RbMnPu2Se4 (Cmcm) by r2SCAN+rVV10 => Mn magnetic moment -4.08 μB, Pu magnetic moment 5.01 μB
Ra<sub>2</sub>AmF<sub>8</sub> (C2/m, #12) by DFT (r2SCAN) => Am magnetic moment 4.53 μB
MgNiPt<sub>2</sub> (P4/mmm, #123) by DFT (r2SCAN) => Ni magnetic moment 0.90 μB, Pt magnetic moment 0.20 μB
Ti4NbGa3 (I4/mcm) by DFT (r2SCAN) => Ti magnetic moment 0.55 μB, Nb magnetic moment -0.11 μB
PbPaWO6 (P-31c) by DFT (r2SCAN) => Pa magnetic moment 0.17 μB, W magnetic moment 0.36 μB
Fr<sub>4</sub>TcO<sub>5</sub> (I4, #79) by DFT (r2SCAN) => Tc magnetic moment 0.44 μB
Ca<sub>2</sub>SnVO<sub>6</sub> (P2<sub>1</sub>/c, #14) by r2SCAN+U => V magnetic moment 0.80 μB
Li<sub>2</sub>CeNpSe<sub>4</sub> (P2/m, #10) by DFT (r2SCAN) => Ce magnetic moment 1.04 μB, Np magnetic moment 3.71 μB
YbOBr (ytterbium oxide bromide) (P4/nmm, #129) by r2SCAN+rVV10 => Yb magnetic moment 0.91 μB, O magnetic moment 0.07 μB
La<sub>3</sub>Rh<sub>4</sub>Sn<sub>4</sub> (I-43m, #217) by DFT (r2SCAN) => La magnetic moment 0.11 μB, Rh magnetic moment 0.12 μB
NaTl2NpCl8 (P2/m) by r2SCAN+rVV10 => Tl magnetic moment -0.12 μB, Np magnetic moment 2.81 μB
CrGeO<sub>4</sub> (Cmmm, #65) by r2SCAN+U => Cr magnetic moment 1.91 μB
filled skutterudite EuRu<sub>4</sub>P<sub>12</sub> by DFT (r2SCAN) => Eu magnetic moment 6.65 μB
Cs<sub>2</sub>CuF<sub>6</sub> (I4/mmm, #139) by DFT (r2SCAN) => Cu magnetic moment 0.52 μB
GdZrAu<sub>2</sub>Ga<sub>2</sub> (P-6m2, #187) by DFT (r2SCAN) => Gd magnetic moment 7.20 μB, Zr magnetic moment 0.19 μB
Rb<sub>2</sub>PuCl<sub>6</sub> (P6<sub>3</sub>mc, #186) by r2SCAN+rVV10 => Pu magnetic moment 3.85 μB
Fe<sub>2</sub>Ni<sub>2</sub>Ir (C2/m, #12) by DFT (r2SCAN) => Fe magnetic moment 3.12 μB, Ni magnetic moment 0.80 μB, Ir magnetic moment 0.74 μB
InNp<sub>2</sub>Cl<sub>8</sub> (C2/m, #12) by r2SCAN+rVV10 => Np magnetic moment 3.35 μB
Na<sub>2</sub>Cr<sub>2</sub>PaS<sub>6</sub> (C2/m, #12) by DFT (r2SCAN) => Cr magnetic moment 3.03 μB, Pa magnetic moment 0.45 μB
CsSrMn<sub>2</sub>Cl<sub>8</sub> (P-3, #147) by r2SCAN+U+rVV10 => Mn magnetic moment 4.03 μB
MnPd<sub>6</sub>Cu<sub>2</sub> (C2/m, #12) by DFT (r2SCAN) => Mn magnetic moment 4.09 μB, Cu magnetic moment 0.03 μB
YPuO<sub>4</sub> (P4/mmm, #123) by r2SCAN+U => Pu magnetic moment 2.95 μB, O magnetic moment -0.07 μB
Sr2Ca (Cmcm) by DFT (r2SCAN) => Ca magnetic moment 0.05 μB
Sc<sub>3</sub>CrFe<sub>8</sub> (R3m, #160) by DFT (r2SCAN) => Cr magnetic moment -3.69 μB